Calculated properties

With r2SCAN with spin–orbit coupling, we obtain for K2Cd2Ge2O7 in P-31m a hole-band spin splitting of 0.00 meV, a k-linear spin-splitting coefficient of the valence band of 0.00 eV Å, a conduction-band spin splitting Δc of 0.00 meV and a conduction-band spin-splitting coefficient α of 0.00 eV Å.

Calculations on K3Cu3Nb2Se8 in C2/c, No. 15 with r2SCAN with spin–orbit coupling yield a hole-band spin splitting of 0.00 meV, a k-linear spin-splitting coefficient of the valence band of 0.00 eV Å, a conduction-band spin splitting Δc of 0.00 meV and a conduction-band spin-splitting coefficient α of 0.00 eV Å.